HSE06 run on titanium azide trichloride (Ti(N3)Cl3) (space group No. 2) finished: calculated smallest direct band-gap energy E_g,dir = 3.61 eV
HSEsol run on RbCuZnTe2 (space group I-4m2) finished: calculated smallest direct band-gap energy E_g,dir = 1.82 eV, mass density = 5.64 g/cm^3, energy above the convex hull of competing phases = 1 meV per atom
HSE06 run on Hg2MoO4 (space group P2/c) finished: calculated smallest direct band-gap energy E_g,dir = 3.16 eV
HSE06 run on CsTl2NbSe4 (space group No. 121) finished: calculated smallest direct band-gap energy E_g,dir = 2.72 eV, calculated fundamental gap including spin–orbit effects = 2.59 eV
HSE06 run on Pb2ZnWO6 (space group C2) finished: calculated smallest direct band-gap energy E_g,dir = 3.90 eV
HSE06 run on LiVO2F2 (space group No. 109) finished: calculated smallest direct band-gap energy E_g,dir = 2.91 eV
r2SCAN+rVV10 run on K2CoO3 (space group Cm) finished: calculated smallest direct band-gap energy E_g,dir = 1.26 eV
HSE06 run on SrAlGeH (space group No. 156) finished: calculated smallest direct band-gap energy E_g,dir = 1.80 eV, mass density = 4.03 g/cm^3, energy above the convex hull of competing phases = -61 meV per atom
r2SCAN+U+rVV10 run on Cs2MgCrCl6 (space group No. 12) finished: calculated smallest direct band-gap energy E_g,dir = 1.61 eV
HSE06 run on PbAu2S2 (space group No. 14) finished: calculated smallest direct band-gap energy E_g,dir = 1.96 eV
HSE06 run on Na3LiCu2S3 (space group P4/nmm) finished: calculated smallest direct band-gap energy E_g,dir = 1.89 eV
r²SCAN run on RbCuF4 (space group No. 189) finished: calculated smallest direct band-gap energy E_g,dir = 1.39 eV